Computed values

We ran r2SCAN on VMnB4 (I-4m2, No. 119) and found that its interband ε2 (3 eV) is 13 and its interband ε2 (5 eV) is 9.1. When TaV2Ga (P4/mmm, No. 123) is calculated with r2SCAN, the interband ε2 (0.5 eV) is 22, the interband ε2 (0.75 eV) is 36, the interband ε2 (1 eV) is 31, the interband ε2 (1.25 eV) is 30, the interband ε2 (1.5 eV) is 27 and the interband ε2 (2 eV) is 27. We ran r2SCAN on BaMgAg2 (Pmmn, No. 59) and found that its interband ε2 (3 eV) is 4.4 and its interband ε2 (5 eV) is 3.1. When Ca2Au3Ga4Sb (P-4m2) is calculated with r2SCAN, the interband ε2 (0.5 eV) is 74, the interband ε2 (0.75 eV) is 67, the interband ε2 (1 eV) is 37, the interband ε2 (1.25 eV) is 25, the interband ε2 (1.5 eV) is 19 and the interband ε2 (2 eV) is 18. When NbCo4Cu (F-43m, No. 216) is calculated with r2SCAN, the interband ε2 (3 eV) is 20 and the interband ε2 (5 eV) is 9.2. When Y2CoAl3 (R-3m) is calculated with r2SCAN, the interband ε2 (3 eV) is 13 and the interband ε2 (5 eV) is 10. We ran r2SCAN on TiNiPtGa (I-4m2, No. 119) and found that its interband ε2 (3 eV) is 20 and its interband ε2 (5 eV) is 10. When Sr2PtSbN (P4/mmm, No. 123) is calculated with r²SCAN+rVV10, the interband ε2 (3 eV) is 9.9 and the interband ε2 (5 eV) is 5.5. We ran r2SCAN on Y4Mg3Ni (P4/mmm, No. 123) and found that its interband ε2 (0.5 eV) is 55, its interband ε2 (0.75 eV) is 36, its interband ε2 (1 eV) is 24, its interband ε2 (1.25 eV) is 21, its interband ε2 (1.5 eV) is 18 and its interband ε2 (2 eV) is 13. We ran r²SCAN+rVV10 on MgBi2 (P4/nmm, No. 129) and found that its interband ε2 (0.5 eV) is 205, its interband ε2 (0.75 eV) is 75, its interband ε2 (1 eV) is 32, its interband ε2 (1.25 eV) is 18, its interband ε2 (1.5 eV) is 11 and its interband ε2 (2 eV) is 8.5. When Pd6Cu5Bi (Cmmm, No. 65) is calculated with r2SCAN, the interband ε2 (0.5 eV) is 74, the interband ε2 (0.75 eV) is 44, the interband ε2 (1 eV) is 32, the interband ε2 (1.25 eV) is 28, the interband ε2 (1.5 eV) is 25 and the interband ε2 (2 eV) is 19. When CeAuIn (P-62m) is calculated with r2SCAN, the interband ε2 (3 eV) is 14 and the interband ε2 (5 eV) is 6.8. We ran r2SCAN on Mg4Au2Ge (R-3m) and found that its interband ε2 (3 eV) is 7.2 and its interband ε2 (5 eV) is 3.9. We ran r2SCAN on V4FeRh (P4/mmm) and found that its interband ε2 (0.5 eV) is 72, its interband ε2 (0.75 eV) is 74, its interband ε2 (1 eV) is 71, its interband ε2 (1.25 eV) is 48, its interband ε2 (1.5 eV) is 37 and its interband ε2 (2 eV) is 33. We ran r2SCAN on SrHgAl (Imm2) and found that its interband ε2 (3 eV) is 12 and its interband ε2 (5 eV) is 3.5. We ran r2SCAN on Ca2Pd3Al4Si (P-4m2, No. 115) and found that its interband ε2 (3 eV) is 6.5 and its interband ε2 (5 eV) is 5.6. We ran r2SCAN on half-Heusler MnAuSn and found that its interband ε2 (3 eV) is 13 and its interband ε2 (5 eV) is 7.7. When Ir3Pd (I4/mmm, No. 139) is calculated with r2SCAN, the interband ε2 (0.5 eV) is 154, the interband ε2 (0.75 eV) is 131, the interband ε2 (1 eV) is 122, the interband ε2 (1.25 eV) is 80, the interband ε2 (1.5 eV) is 54 and the interband ε2 (2 eV) is 34. When TlMnTeO6 (P312, No. 149) is calculated with r2SCAN, the interband ε2 (0.5 eV) is 0.00, the interband ε2 (0.75 eV) is 0.04, the interband ε2 (1 eV) is 0.55, the interband ε2 (1.25 eV) is 2.0, the interband ε2 (1.5 eV) is 3.3 and the interband ε2 (2 eV) is 4.4. When La3Au2Zn4 (C2/m, No. 12) is calculated with r2SCAN, the interband ε2 (0.5 eV) is 76, the interband ε2 (0.75 eV) is 55, the interband ε2 (1 eV) is 40, the interband ε2 (1.25 eV) is 30, the interband ε2 (1.5 eV) is 25 and the interband ε2 (2 eV) is 13. When Y4InSnN2 (P-6m2, No. 187) is calculated with r2SCAN, the interband ε2 (0.5 eV) is 27, the interband ε2 (0.75 eV) is 23, the interband ε2 (1 eV) is 33, the interband ε2 (1.25 eV) is 26, the interband ε2 (1.5 eV) is 16 and the interband ε2 (2 eV) is 11. We ran r2SCAN on HfMnGe (I4/mmm, No. 139) and found that its interband ε2 (0.5 eV) is 34, its interband ε2 (0.75 eV) is 30, its interband ε2 (1 eV) is 29, its interband ε2 (1.25 eV) is 24, its interband ε2 (1.5 eV) is 17 and its interband ε2 (2 eV) is 15. We ran r2SCAN on ordered Hf0.5Zr0.5Rh (Cmcm, No. 63) and found that its interband ε2 (0.5 eV) is 44, its interband ε2 (0.75 eV) is 40, its interband ε2 (1 eV) is 35, its interband ε2 (1.25 eV) is 31, its interband ε2 (1.5 eV) is 28 and its interband ε2 (2 eV) is 19. We ran r2SCAN on ScTi2Ru (Immm) and found that its interband ε2 (0.5 eV) is 47, its interband ε2 (0.75 eV) is 32, its interband ε2 (1 eV) is 29, its interband ε2 (1.25 eV) is 21, its interband ε2 (1.5 eV) is 25 and its interband ε2 (2 eV) is 29.